compound & symmetry & case & theory & remark & result \\
\hline
Na2TaVS4 & P-6 & - & HSE06 & doubtful: two programs disagree under PBEsol & absorption index k at 589 nm 1.034 \\
Co4Ga2LaY2 & #12 & [001] axis strained by +2.25%, remaining dimensions unchanged & GAM & - & DOS within ~0.2 eV of E_F 1.052 states/eV per atom; spin polarization around the Fermi energy -37.93 %; maximum atom-resolved spin moment 1.400 Bohr magnetons \\
AgAl2Ni6 & #69 & - & PBEsol & - & density 8.155 g/cc; average distance from each atom to its closest neighbor 2.426 Å; length of lattice vector a 3.740 Å; cell length b 9.983 Å; cell length c 11.21 Å; average first-shell bond length around the Ni site 2.581 Å \\
BiInSe2 & #160 & [1-100] axis strained by +1.5%, remaining dimensions unchanged & rSCAN & - & computed band-gap energy 0.57 eV \\
N4TiWZr2 & #12 & (100) biaxial strain, ε = -1.5% & rMS-RPBEl & - & DOS within ~0.2 eV of E_F 0.301 states/eV per atom \\
IrN2 & P21/c & -0.75% biaxial strain in the (100) plane & PBEsol & - & atomic volume 9.0 Å³ per atom \\
ordered SnSe0.5Te0.5 & - & sheet & evGW0@r2SCAN & - & computed direct band gap 1.078 eV \\
FeAl5 & P-62m & spins alternating (10-11) planes & LDA & - & DOS within ~0.4 eV of E_F 0.497 states/eV per atom; maximum atom-resolved spin moment 0.001 Bohr magnetons \\
Ge2LaPdPt & #22 & F222 ordering & r2SCAN & - & density 9.946 g/cc; average distance from each atom to its closest neighbor 2.684 Å; length of lattice vector a 6.203 Å; cell length b 10.11 Å; cell length c 18.72 Å \\
Ba4BiTe2I & I4/mmm & - & LDA & - & Voigt–Reuss–Hill shear modulus 17.23 GPa; Young's modulus (Voigt–Reuss–Hill average) 44.14 GPa; C11 89.07 GPa; C12 7.21 GPa; C13 7.68 GPa \\
CoCu8Ti7 & #25 & - & r2SCAN & - & ΔE_f -0.10 eV/atom \\
CrPdSe4 & #10 & antiferromagnetic order between adjacent (100) planes & rev-vdW-DF2 & - & atomic volume 20.1 Å³ per atom \\
Zr2C (dizirconium carbide) & #164 & - & r2SCAN & - & atomic volume 17.5 Å³ per atom \\
Ba3FeSb2O6 & P-3m1 & - & WC & - & magnetization M 0.34 Bohr magnetons per atom \\
Ta2W3 & #166 & - & EAM (force field) & - & atomic volume 16.6 Å³ per atom \\
TiC (titanium carbide) & #65 & - & PBEsol & - & DOS within ~0.2 eV of E_F 0.280 states/eV per atom; Fermi velocity averaged over the Fermi surface 4.746 10⁵ m/s \\
AlCrHfRu & #216 & (111) biaxial strain, ε = +0.8% & PBEsol+DMFT & - & maximum long-time d-shell magnetic moment in the paramagnetic phase 3.108 Bohr magnetons; largest instantaneous d-shell magnetic moment 3.398 Bohr magnetons \\
TiSn2S5Se & Cm & - & r2SCAN+D3(BJ) & - & atomic volume 22.4 Å³ per atom \\
Hf2Pd9Pt3Sc2 & #139 & - & r2SCAN & - & atomic volume 15.8 Å³ per atom \\
zinc-blende MgSe & F-43m & -3% biaxial strain in the (001) plane & PET-OMat-S (machine-learned potential) & - & E(ε) − E(0) 7.151 meV per atom; average in-plane stress (tensile positive) -1.484 GPa \\
Al5Re2TaTi & #8 & - & r2SCAN & - & ΔE_f -0.30 eV/atom \\
BrClO8Sb4Sc2 & #139 & - & SevenNet-l3i5 (machine-learned potential) & - & ΔE_f -1.93 eV/atom \\
Ir6MoNb & #187 & - & PET-OMAD-S (machine-learned potential) & - & ΔE_f -0.49 eV/atom \\
Fe2Pt5Zn & I4/mmm & spins ferromagnetic & r2SCAN+rVV10 & - & computed band-gap energy 0.00 eV \\
PdPtSi & #129 & - & r2SCAN & - & length of lattice vector a 3.950 Å; cell length c 5.934 Å; density 11.82 g/cc; average distance from each atom to its closest neighbor 2.467 Å \\
Bi3CaFe3O12Ti & #146 & - & HSE06 & - & atomic volume 12.3 Å³ per atom \\
Br2Cl4K2Te & #139 & - & vdW-DF3-opt1 & - & average electron effective mass 0.42 mₑ \\
Ca2Ga2O5 & #46 & (001) biaxial strain, ε = +1% & HSEsol & - & computed band-gap energy 3.66 eV \\
GeBr4 (germanium tetrabromide) & #121 & at 6 GPa & M11 & - & computed band-gap energy 7.97 eV \\
Al2Ga2PSb3 & #1 & P1 site ordering, fraction of unlike pairs = 42% & PET-OMAD-S+D3(BJ) (machine-learned potential) & - & ΔE_f -0.11 eV/atom \\
AgCrTe2 & R-3m & - & PBEsol & - & DOS within ~0.2 eV of E_F 0.184 states/eV per atom; Fermi velocity averaged over the Fermi surface 3.192 10⁵ m/s; spin polarization around the Fermi energy 57.20 %; Voigt–Reuss–Hill shear modulus 10.60 GPa; Young's modulus (Voigt–Reuss–Hill average) 29.63 GPa; C11 54.32 GPa \\
Cu4IrNb & #216 & - & LDA & - & Poisson's ratio (Voigt–Reuss–Hill average) 0.311; polycrystalline P-wave velocity 5.758 km s⁻¹; isotropic aggregate V_S 3.015 km s⁻¹; Debye temperature derived from elastic moduli 436.7 K \\